Computed values

DFT (r2SCAN) run on YScCu2Ga2 [P-3m1] finished: L* value = 75, a* (CIELAB colour) = 5, CIELAB yellow-blue coordinate b* = 10, C* (CIELAB color) = 12
DFT (r2SCAN) run on hexagonal intermetallic WCrIr6 [P-6m2, No. 187] finished: μ_0M_s = 0.14 T, electron spin polarisation at ε_F = 41 %
r²SCAN+rVV10 shifted to the HSE06 gap run on tetragonal Na2Mg2BiAs (sodium magnesium bismuth arsenide) [P4mm, No. 99] finished: theoretical offset of the absorption onset above the band gap = 0.15 eV, E_onset (direct absorption, α = 10/μm) = 2.37 eV, direct-transition absorption coefficient α(589 nm) = 6.2 per μm, ideal PCE at 0.5 μm absorber thickness (direct transitions only) = 23.5 %
DFT (r2SCAN) run on hexagonal intermetallic LaYRh4Sn2 [P-6m2, No. 187] finished: V_zz(La) = -13.0 ×10²¹ V/m², asymmetry parameter of the electric field gradient at La = 0.00, magnitude of C_Q(La) = 64.8 MHz, highest NQR transition frequency for La = 13.9 MHz, V_zz(Y) = -5.63 ×10²¹ V/m², asymmetry parameter of the electric field gradient at Y = 0.00
r²SCAN+rVV10 run on orthorhombic Ba2SbTeSe5 [Cmc21, No. 36] finished: atomic volume = 31 A^3/atom
r²SCAN+U run on Ba2Mn3(SeO3)6 [P21/c] finished: E_hull = 0.0 meV per atom, density ρ = 4.50 g/cm3
r²SCAN+rVV10 run on TlCuTe [P-6m2] finished: plasma frequency = 1.78 eV, r.m.s. Fermi speed = 4.31 ×10⁵ m/s, ρλ = 76.7 ×10⁻¹⁶ Ω m², plasma frequency along the direction where it is lowest = 1.36 eV, Drude plasma energy (maximum over directions) = 1.96 eV, electrical resistivity times electron mean free path (ρ·λ) for transport along the best axis = 59.0 ×10⁻¹⁶ Ω m²
hybrid DFT (HSE06) run on monoclinic Cu3NbP4O16 [Pm, No. 6] finished: magnitude of the largest Cu magnetic moment within atomic spheres = 0.75 μ_B